DFT results

r²SCAN+rVV10 gives the etch step (*O)2TiF2 + HCl(g) → (*O)TiClF2 + *OH (HCl breaking the Ti-O back bond; once the site has reacted with 1 HF; Ti in place of the reacting Si atom; the site also has a dative bond to *OH) on hydroxylated α-cristobalite SiO2(101) (4.9 OH/nm², single silanols) (1.63 nm² cell) (remark: not checked against measurements) a pre-reaction adsorption energy (negative = favorable) of -0.33 eV and a product energy minus the sum of the isolated reactant energies of -0.10 eV.

r²SCAN+rVV10 gives the reaction H(g) + SiH2Cl* → SiH2* + HCl(g) (abstraction by a radical) at a surface C atom on otherwise H-terminated 4H-SiC(000-1) (a neighbouring C bears H, 0.98 nm² cell) (remark: not checked against measurements) an adsorption energy prior to reaction (negative values indicate binding) of -0.09 eV, a ΔE_rxn (separated reactants → separated products) of 0.18 eV, an energy change on going from infinitely separated reactants to surface-bound products, before any desorb of 0.03 eV and an energy change on desorption of the product molecule (adsorbed → gas) of 0.15 eV.

HSE06-D3(BJ)//r²SCAN+rVV10 predicts that the reaction SiCl4(g) → SiCl3* + Cl* (dissociative adsorption) at two bonded surface atoms (bare Ge and bare Ge) on otherwise hydrogen-terminated Ge(110) surface (1.36 nm² cell) (remark: not checked against measurements) has an adsorption energy prior to reaction, negative for binding of -0.53 eV and a reaction energy with the separated reactants as the zero of energy, to the product of -1.76 eV.

RPBE//r²SCAN+rVV10 gives the reaction N-H* + SiH3(NMe2) → N-SiH3* + HNMe2 (first ligand exchange) on β-Si3N4(0001) (NH2: 6.0/nm², NH: 6.0/nm²) (1.50 nm² cell) (remark: not checked against measurements) an adsorption energy prior to reaction (negative values indicate binding) of 0.16 eV, a ΔE_rxn (separated reactants → separated products) of -0.10 eV, an energy change on going from infinitely separated reactants to surface-bound products, before any desorb of 0.33 eV and an energy change on desorption of the product molecule (adsorbed → gas) of -0.43 eV.

HSE06-D3(BJ)//r²SCAN+rVV10 predicts that the etch step H2O2(g) → H2O (near the surface, with no covalent bond to it) + O (on the site's neighbour Si and a further Ge), with the surface's Si-Ge parted (the first reaction of H2O2 near the Si-Si back bond of (*Ge)(*GeH)(*Si)SiH) on hydrogen-passivated Si0.5Ge0.5(100)-2×1 surface with a single H bonded to every dimer atom (at a site with one Si that starts bonded to Si at 2.36, Si at 2.36, Si at 2.39 and Ge at 2.41 Å, 1.22 nm² cell) (remark: not checked against measurements; one random arrangement of the alloy) has a pre-reaction adsorption energy (negative = favorable) of -0.27 eV and a product energy minus the sum of the isolated reactant energies of -4.06 eV.

RPBE//r²SCAN+rVV10 gives the etch step F2(g) → F (on a further Si and a further Si) + F (on a further Si), with the surface's Si-Si parted (the first reaction of F2 near the Ge-Si back bond of (*Si)GeF3; once the site has reacted with 2 F2; Ge in place of the reacting Si atom) on dimer-reconstructed Si(100)-(2×1) surface with each dimer atom capped by one F (1.18 nm² cell) (remark: not checked against measurements) a pre-reaction adsorption energy, negative for a bound state of 0.14 eV and a reaction energy with the separated reactants as the zero of energy of -4.67 eV.

HSE06-D3(BJ)//r²SCAN+rVV10 gives the etch step ClF3(g) → ClF2 (on 1 O) + F (on 1 Ti) (ClF3 breaking its Cl-F bond) on adsorbate-free rutile-type TiO2(110) (1.15 nm² cell) (remark: not checked against measurements; sensitive to the slab's thickness) a pre-reaction adsorption energy, negative for a bound state of -0.71 eV and a reaction energy with the separated reactants as the zero of energy of -1.79 eV.

r²SCAN+rVV10 predicts that the reaction NH2* + H2S → SH* + NH3 (surface group's replacement) on AlN(10-10) surface with one NH2 bonded to each topmost Al atom and one H to each topmost N atom (0.93 nm² cell) (remark: not checked against measurements) has an adsorption energy prior to reaction (negative values indicate binding) of -0.37 eV, a ΔE_rxn (separated reactants → separated products) of -0.18 eV, an energy of the separated products relative to the separated reactants for the best site identified of -0.36 eV, an energy change on going from infinitely separated reactants to surface-bound products, before any desorb of -0.59 eV and an energy change on desorption of the product molecule (adsorbed → gas) of 0.42 eV.

r²SCAN+rVV10 predicts that the reaction Al(CH3)3(g) → Al(CH3)2* + CH3* (dissociative adsorption) at two atoms of one trimer (bare As and bare As) on clean GaAs(111)B-2×2 (1.66 nm² cell) (remark: not checked against measurements) has an adsorption energy prior to reaction, negative for binding of -0.61 eV and a reaction energy with the separated reactants as the zero of energy, to the product of -0.90 eV.

r²SCAN+rVV10 gives the reaction MoCl5 → MoCl4* + Cl* (dissociative adsorption) on TiN(100) clean surface (1.16 nm² cell) (remark: not checked against measurements; its electronic state is in doubt) an adsorption energy prior to reaction, negative for binding of -6.57 eV.

rev-vdW-DF2//r²SCAN+rVV10 predicts that the reaction C3H8(g) → CH(CH3)2* + H* (dissociative adsorption; CH(CH3)2 goes to the Ga rest atom and H to the Ga adatom) at an adatom and the nearest rest atom (bare Ga and bare Ga) on clean GaN(0001) surface with gallium adatoms in a (2×2) arrangement (1.05 nm² cell) (remark: not checked against measurements) has an adsorption energy prior to reaction, negative for binding of -0.29 eV and a reaction energy with the separated reactants as the zero of energy, to the product of -0.21 eV.